Computed values

PET-MAD-S 1.6+D3(BJ) (machine-learned potential) run on La2SeF2Cl2 [R-3m], -1.2% uniaxial strain along [1-100] finished: lowest optical phonon at the zone centre (negative if imaginary) = 53.04 cm⁻¹